HSE predicts that orthorhombic RhTi3 (001) (Cmcm, no. 63) (8.8 Å film) has an electronic DOS in a window of about ±0.2 eV centered on the Fermi energy of 0.658 states/eV per atom.

HSEsol predicts that tetragonal CuPd2Sc (100) (I4/mmm, no. 139) (4.0 Å film) has a workfunction of 4.01 eV.

GGA-PBEsol gives neutral interstitial indium in rhombohedral Al5InAs6 (R3, no. 146) (24-atom cell) (remark: doubtful) a net spin magnetic moment per cell of 0.169 μ_B and a largest atomic spin magnetic moment of 0.008 μ_B.

GGA-PBEsol gives tetragonal Cr2WTiN2 (110) (P4mm, no. 99) (6.2 Å film) a specific surface energy of 2.28 J/m².

GGA-PBEsol gives a neutral niobium vacancy in monoclinic NbFeSr2O6 (P21/c, no. 14) (40-atom cell, from the pure elements) (remark: not the ground state) a defect formation enthalpy ΔHf of 8.21 eV.

HISS predicts that a neutral silver-on-palladium antisite defect (next to 4 Ag and 8 Pd) in tetragonal AgNiPd6 (P4/mmm, no. 123) (32-atom cell) (remark: doubtful: the cells may be in different spin or electronic states, so their differences needn't come from the stated change) has an electronic DOS in a window of about ±0.4 eV centered on the Fermi energy of 0.379 states/eV per atom, a spin polarisation in the vicinity of the Fermi level of -47.99 %, a net spin magnetic moment per cell of 12.49 μ_B and a largest atomic spin magnetic moment of 1.632 μ_B.

GGA-PBEsol gives a 2D sheet of Mo4TiS8Se2 (remark: doubtful) an IP of 5.76 eV.

HSE predicts that cubic Al12V (001) (Im-3, no. 204) (7.5 Å film) has a spin polarisation in the vicinity of the Fermi level of -10.87 % and a largest atomic spin magnetic moment of 1.986 μ_B.